| crystal | system | functional | remark | result |
|---|---|---|---|---|
| the reaction Mo(OH)Cl4* → MoOCl4* + H* on Mo/N-terminated β-Mo2N(001) | - | optB88-vdW//rev-vdW-DF2 | the same calculation in rev-vdW-DF2 missed its lab check | activation barrier from the adsorbed reactant 1.17 eV |
| Rh(acac) + H2O → RhH(acac)(OH) (oxidative addition, gas phase) | acac: acetylacetonate | ωB97X-D3(BJ) | - | Hirshfeld charge on the Rh in the product 0.49 e |
| the aqueous cleavage of the Si-F bond of Si(OSiH3)3-F (a cluster model of fluorinated SiO2) by water (helped by NH4⁺) | 3 further explicit waters, etchant at 1 mol/L, associative path | ωB97M-V/SMD//B3LYP-D4 | this method missed its lab check | Gibbs energy barrier at 25 °C (largest rise from the reactants or any minimum reached first) 80.8 kJ/mol; log10 of the Eyring rate per bond in s⁻¹ (25 °C, 1 mol/L of etchant) -1.4; log10 of the second-order Eyring rate constant per bond in L mol⁻¹ s⁻¹ (25 °C, dilute limit) -1.4 |
| fluorinated bixbyite In2O3(111), with 3.4 F per nm² | reaction In* + 3 F* + 2 SiCl4(g) → In vacancy + InFCl2(g) + 2 SiFCl3(g) at a top In atom (originally bonded to 3 O and 3 F), 1.78 nm² cell | RPBE//r²SCAN+rVV10 | r2SCAN+rVV10 missed its lab check on which materials etch | overall reaction energy per atom removed 1.80 eV |
| surface reaction CH3C(CH2)CH2(ads) + O(ads) → CH3C(CH)CH2(ads) + OH(ads) on Mo(110) | - | harmonic transition-state theory on r²SCAN+rVV10//rev-vdW-DF2 | the same calculation in rev-vdW-DF2 missed its lab check on barriers | log10 of the forward rate constant in s⁻¹ (200 °C, per site at unit coverages) -1.0; log10 of the forward rate constant in s⁻¹ (300 °C, per site at unit coverages) 1.5; log10 of the forward rate constant in s⁻¹ (400 °C, per site at unit coverages) 3.2; log10 of the backward rate constant in s⁻¹ (300 °C, per site at unit coverages) 8.0 |
| the gas-phase dissociative ionization e⁻ + GaMe3(AsH3) → GaMe2(AsH3)⁺ + CH3 + 2 e⁻ | - | PBE0-D3(BJ)//ωB97X-D3(BJ) | not checked against measurements | thermochemical threshold energy at 0 K 8.39 eV |
| nitrogen vacancy near the Si4O5N2/Si(001) interface | 1.9 Å into the amorphous Si4O5N2 from interface 2, at a site bonded to 3 Si | r²SCAN | one site in one model; one charge is only metastable; the defect moves or rebonds away from this site; a lower state of another sort isn't counted; the same calculation in HSE06 missed its lab check | transition level above valence band of Si (+1/0) 1.44 eV |
| atomic Cl adsorbed on Si-terminated CoSi2(111) precovered with 5.4 SiCl per nm² | 1.12 nm² cell | rev-vdW-DF2 | - | shortest bond from adsorbate Cl to surface Si 2.19 Å; shortest bond from adsorbate Cl to surface Co 2.44 Å |
| amorphous TiO2 with 4.1 OH per nm² | reaction O-H* + MoCp2H2 → O-MoH(C5H5)2* + H2 (MoCp2H2 = bis(cyclopentadienyl)dihydridomolybdenum), 1.46 nm² cell | HSE06-D3(BJ)//r²SCAN+rVV10 | not checked against measurements; one patch of a glass that a learned potential made | reaction energy (from the separated reactants to the adsorbed products) -0.59 eV; reaction energy (from the separated reactants to the separated products) -0.51 eV; desorption energy of the gaseous product 0.08 eV |
| an extra C atom in amorphous Ta36Si14N50 | in one cell, at the most stable site, with nearby atoms Si 1.91, Ta 2.09, Ta 2.25, Ta 2.29, Ta 2.30 Å away, without zero-point energy | r²SCAN | not checked against measurements; the glass itself settled at a site, which makes this unsure; a learned potential made the glass | solution energy at the most stable site (per atom, from diamond) 0.16 eV |
| O-deficient, Mg-doped monoclinic ZrO2 (P21/c), 6.25% of cation sites holding Mg and 3.12% of O sites empty for charge neutrality | clamped to the polar phase's (111) plane at +2% biaxial strain, in its own lowest orientation, one quasi-random Zr30Mg2O62 cell | HSE06 on r²SCAN+rVV10 geometries | not checked against measurements | calculated band gap (counting any defect levels) 5.15 eV |
| gas-phase reaction Ru(iPr-amd)2(CO)2 + NH3 → Ru(NH2)(iPr-amd)(CO)2 + HiPr-amd | iPr-amd: N,N'-diisopropylacetamidinato | PBE0-D3(BJ) | not checked against measurements | reaction enthalpy at 298 K 127.4 kJ/mol; reaction entropy at 298 K and 1 bar 80 J/(mol K) |